r²SCAN predicts that ErIrSn (P-62m) has a reflectance dip wavelength of 630 nm and a R at the reflectance dip of 40 %.
r²SCAN predicts that Sc3Rh7As4 (C2/m) has a minimum rhodium–arsenic bond distance d_min of 2.35 Å, a minimum scandium–arsenic bond distance d_min of 2.77 Å and a minimum scandium–rhodium bond distance d_min of 2.83 Å.
r²SCAN predicts that Ba2NiPd3Sn4 (P-4m2) has a volume-normalised absorption cross-section of a small spherical particle in water over 400–700 nm of 31 μm²/μm³ and a volume-normalised absorption cross-section of a small spherical particle in water over 700–1350 nm of 5.7 μm²/μm³.
HSE06 predicts that CsKThBr6 (P-31c) has a theoretical band gap of 5.76 eV.
r²SCAN gives MgZr2Rh5B2 (P4/mbm) a L* (CIELAB colour) of 76, an a* of 2, a b* of 5 and a C* (CIELAB color) of 5.
r²SCAN gives Hf6IrBi2 (P-62m) an interband ε2 at 0.5 eV of 42, an interband ε2 at 0.75 eV of 35, an interband ε2 at 1 eV of 27, an interband ε2 at 1.25 eV of 26, an interband ε2 at 1.5 eV of 27 and an interband ε2 at 2 eV of 24.
r²SCAN predicts that Ba4In2Am2O11 (Amm2) has an occupation n_5p per Ba atom of 5.9, a barium 5p band centre (filled states only, valence band top at zero) of -12.03 eV, an occupation n_5s per In atom of 0.6, an indium 5s band centre (filled states only, valence band top at zero) of -5.74 eV, an occupation n_5p per In atom of 0.8 and an indium 5p band centre (filled states only, valence band top at zero) of -3.74 eV.
r²SCAN gives CaIn2Sn2 (Cmcm) an interband ε2 at 3 eV of 7.6 and an interband ε2 at 5 eV of 3.2.
r2SCAN+rVV10 gives Sb2OS2 (P4/nmm) a minimum antimony–oxygen bond distance d_min of 2.27 Å and a minimum antimony–sulfur bond distance d_min of 2.41 Å.
r²SCAN gives Ni3PtO (Pm-3m) a m(Pt) of 0.15 μB.
r²SCAN gives Sc3Ru3As2P (P-62m) a (ρλ)_max (worst transport axis) of 117 ×10⁻¹⁶ Ω m².
r2SCAN+rVV10 predicts that SnSi2Te6 (C2/c) has an occupation n_5s per Sn atom of 1.9, a tin 5s band centre (filled states only, valence band top at zero) of -6.22 eV, an occupation n_5p per Sn atom of 2.0, an occupation n_3p per Si atom of 2.5, an occupation n_5s per Te atom of 1.8 and a tellurium 5s band centre (filled states only, valence band top at zero) of -11.33 eV.